Computed values

mBEEF predicts that the (100) facet of AuCu2In4 (space group C2/m) (10.7-Å-thick slab) (remark: doubtful: it includes the strain energy of another functional's geometry) has a γ_surf of 0.8 J/m2.

DFT (PBEsol) predicts that the (001) facet of Sc2Ta3C4 (space group C2/m) (6.9-Å-thick slab) has a γ_surf of 1.8 J/m2.

r²SCAN+D3(BJ)-ATM predicts that the (10-11) facet of BaMg2P2O8 (space group P-3) (12.0-Å-thick slab) (remark: doubtful: it includes the strain energy of another functional's geometry) has a γ_surf of 0.6 J/m2.

PET-OMat-S (machine-learned potential) gives the (100) facet of Rb2PtTe2 (space group Immm) (4.0-Å-thick slab) a γ_surf of 0.4 J/m2.